| crystal | space group | case | functional | remark | result |
|---|---|---|---|---|---|
| AlSnO(BO3) | Pnma | - | hybrid DFT (HSE06) | - | enthalpy of formation -2.41 eV atom⁻¹ |
| ScW7Mo24 | Fm-3m, cubic | - | DFT (r2SCAN) | - | total magnetic moment per atom 0.00 μB/atom |
| K2Ga4O7(10-10) surface | P-31m, trigonal | - | band alignment in G0W0 (on r²SCAN's bands) | - | G0W0 electron affinity of the most stable surface 1.07 eV |
| Sm5Ir3 | P4/ncc | (111) surface | DFT (r2SCAN) | - | electron work function 2.76 eV |
| BaCu3O4(131) surface | Cmmm, orthorhombic | - | DFT (r2SCAN) | - | surface energy 0.85 J/m2 |
| Ta5Ge3 | I4/mcm | (310) surface | r²SCAN+rVV10 | - | electron work function 4.52 eV |
| Ba3In2O6 | I4/mmm | - | a calculation of effective masses (r²SCAN on HSE06's structure, without spin-orbit coupling) | or more | maximum eigenvalue of the hole effective-mass tensor 50 m₀ |
| Bi12NiO20 | I23, cubic | - | DFT (r2SCAN) | - | V/N 16.0 Å^3/atom |
| GeAs2Te4 | R-3m, rhombohedral | Ge_As | a hydrogen-like model (on r²SCAN+rVV10's band mass) | a hydrogen-like estimate | DD-RSH-CAM acceptor ionisation energy of the defect, measured from the valence band edge 0.00 eV; DD-RSH-CAM depth of the defect's deepest level from the nearer band edge 0.00 eV |
| BaAu2(10-12) surface | P6/mmm, hexagonal | - | DFT (r2SCAN) | - | electron work function 2.94 eV |
| Cs8Hg7TcH8F48 | Cm, monoclinic | - | DFT (r2SCAN) | - | calculated Eg 0.00 eV |
| AgCu2AsSe4 | I-42m | (102) surface | r²SCAN+rVV10 | - | electron work function 5.54 eV |